{"compound": "HBr on Si(111) terminated by one F atom per surface Si atom", "system": "intact molecule, surface coverage 0.87 nm^-2", "method": "r2SCAN+rVV10", "remark": "an idealized termination", "deformation energy of the surface [eV]": 0.01, "distortion energy of the adsorbate, E_dist,ads [eV]": 0.00, "adsorbate-surface interaction energy relative to the deformed fragments [eV]": -0.13, "nonlocal correlation contribution to the adsorption energy (dispersion) [eV]": -0.09, "adsorption-induced change in zero-point energy [eV]": 0.02, "ω_max of the adsorbate (harmonic) [cm⁻¹]": 2628}
{"compound": "dicobalt hexacarbonyl tert-butylacetylene adsorbed on a free monolayer of WS2", "system": "intact molecule, surface coverage 0.72 nm^-2", "method": "r2SCAN+rVV10", "deformation energy of the surface [eV]": 0.00, "distortion energy of the adsorbate, E_dist,ads [eV]": 0.01, "adsorbate-surface interaction energy relative to the deformed fragments [eV]": -0.75, "nonlocal correlation contribution to the adsorption energy (dispersion) [eV]": -0.66}